crystal & symmetry & system & theory & result \\
\hline
Zn$_{2}$GaMoO$_{5}$ & R3m, #160 & - & r²SCAN+U & mass density 6.03 g/cm3; energy relative to competing phases 18 meV/atom \\
Sr$_{2}$Zn$_{2}$TiN$_{4}$ & P$\bar{3}$m1, #164 & - & DFT-r2SCAN & mass density 5.49 g/cm3; energy relative to competing phases 272 meV/atom; cohesive energy 4.06 eV atom⁻¹ \\
BaNdV$_{2}$O$_{6}$ & P4/mmm, #123 & - & DFT-r2SCAN & mass density 6.72 g/cm3; energy relative to competing phases 25 meV/atom; N(E$_{F}$) 0.30 per eV per atom \\
MoCo & P2$_{1}$/m, #11 & double counting: fixed, bands: r2scan, kelvin: 600 & r²SCAN+DMFT at 600 K with a fixed double counting, paramagnetic & DMFT gap in the paramagnetic phase 0.0 eV; DMFT mass enhancement 1.50; Sommerfeld constant per formula unit calculated within DMFT 9.4 mJ/(mol K²); largest long-lived local moment along one axis in paramagnetic DMFT 0.41 μB; highest DMFT-calculated instantaneous local moment along the quantization axis 1.74 μB \\